Computed values

Q: What does r2SCAN meta-GGA give for neutral antisite germanium on the tin sublattice (GeSn) in ordered Sn0.125Ge0.125Si0.75 [#156] (periodic cell with 32 atoms)?
A: The calculated widest band gap in the vicinity of the Fermi level is 0.272 eV and the calculated HOMO-LUMO gap is 0.272 eV.

Task: estimate the PBEsol+D3 result for gallium replacing indium (GaIn) in Al5InAs6 [#5] (substituted fraction x = 1/4).
Answer: calculated widest band gap in the vicinity of the Fermi level 1.428 eV and calculated HOMO-LUMO gap 1.428 eV

Task: estimate the DFT (PBEsol) result for Al4Ni3Co [#12].
Answer: lattice constant a 5.688 angstrom, lattice parameter b 11.50 angstrom and lattice parameter c 2.844 angstrom

Task: estimate the r2SCAN+D3(BJ) result for niobium diselenide (NbSe2) [#194].
Answer: lattice constant a 3.470 angstrom and lattice parameter c 25.00 angstrom
Measurements on it find a = 3.44, c = 25.24 Å (4H, phase reported at Nb excess x 0.05-0.17).

Q: What does PET-OMat-S (machine-learned potential) give for TaSiGe [#42]?
A: The volume per atom is 15.6 Å³/atom.

Q: What does r2SCAN+SOC give for a neutral vacant yttrium site (VY) (site 1 of 2) in HfY2CaAs4 [#10] (32-atom supercell, referenced to the pure elements) (remark: doubtful: it includes the strain energy of another functional's geometry)?
A: The formation enthalpy is 5.84 eV.

Q: What does DFT (PBEsol) give for Mg4ZnCd3Te8 [C2]?
A: The formation energy per atom is -0.59 eV atom⁻¹.

Task: estimate the DFT-LDA result for niobium replacing aluminum (NbAl) (site 3 of 5) in titanium trialuminide (TiAl3) [#139] (Nb doping level: 8.33%).
Answer: density of states within about 0.4 eV of the Fermi energy 0.442 states/eV per atom

Q: What does r2SCAN+D3(BJ)-ATM give for neutral antisite bromine on the chlorine sublattice (BrCl) in HfRb2ClBr5 [#107] (periodic cell with 36 atoms)?
A: The calculated widest band gap in the vicinity of the Fermi level is 3.561 eV and the calculated HOMO-LUMO gap is 3.561 eV.

Q: What does rMS-RPBEl give for Al3CrLa3Ge2 [#189]?
A: The magnetic moment per atom is 0.32 μB/atom.

Q: What does HSE06 hybrid DFT give for aluminum replacing silicon (AlSi) in EuKSiS4 [#11] (substituted fraction x = 1/4) (remark: doubtful)?
A: The net μ_spin per cell is 26.5 μB.

Task: estimate the HSE06 hybrid DFT result for PtRuCo5Nb5 [#44].
Answer: magnetic moment per atom 0.70 μB/atom

Task: estimate the DFT (PBEsol) result for the Pd3Rh (100) surface [#139] (3.9 Å thick).
Answer: maximum local spin moment 0.000 μB

Q: What does BEEF-vdW give for oxygen replacing phosphorus (OP) (next to 5 Nb and 1 Ta) in Nb4Ta2As3P3 [#8] (substituted fraction x = 1/9)?
A: The density of states within about 0.4 eV of the Fermi energy is 0.289 states/eV per atom.

Q: What does r2SCAN meta-GGA give for Pt2NiAg [R-3m]?
A: The density of states within about 0.2 eV of the Fermi energy is 0.650 states/eV per atom, the mean magnitude of the group velocity on the Fermi surface is 5.434 10⁵ m/s, the spin polarisation of the electronic states near the Fermi level is -45.31 % and the maximum local spin moment is 1.109 μB.

Q: What does DFT (PBEsol) give for FeMn7 [#225]?
A: The density of states within about 0.4 eV of the Fermi energy is 1.395 states/eV per atom, the spin polarisation of the electronic states near the Fermi level is -5.69 % and the maximum local spin moment is 1.251 μB.

Q: What does PET-OMat-S (machine-learned potential) give for β-AlPt?
A: The formation energy per atom is -0.94 eV atom⁻¹.
Measurements on AlPt (P213) find a formation enthalpy of -47.95 kcal/mol, or -1.04 eV/atom (298 K).

Q: What does PBEsol+DMFT give for zinc replacing copper (ZnCu) in CuTi5Sb2 [#15] (substituted fraction x = 1/4)?
A: The long-time d-shell moment in the paramagnet (maximum over sites) is 0.291 μB and the largest instantaneous d-shell magnetic moment is 1.708 μB.

Task: estimate the HSE06 hybrid DFT result for the AlFe3Y2 (10-10) surface [#194] (13.4 Å thick).
Answer: calculated bandgap 0.00 eV

Task: estimate the DFT (PBEsol) result for a neutral H interstitial in Ta3Mo2 [I4/mmm] (25-atom cell).
Answer: density of states within about 0.4 eV of the Fermi energy 0.776 states/eV per atom

Task: estimate the HSE06 hybrid DFT result for Ga6NP4As [#146].
Answer: volume per atom 18.9 Å³/atom

Task: estimate the HSE06 hybrid DFT result for a neutral germanium self-interstitial (Ge_i) in TiHfGe2O8 [#8] (36-atom supercell, referenced to the pure elements).
Answer: formation enthalpy 3.61 eV

Task: estimate the r2SCAN meta-GGA result for the CaCs2ClI3 (010) surface [#71] (9.1 Å thick).
Answer: calculated minimum direct energy gap 4.250 eV

Task: estimate the r2SCAN meta-GGA result for Ru2LaSb2 [#67].
Answer: density of states within about 0.4 eV of the Fermi energy 0.600 states/eV per atom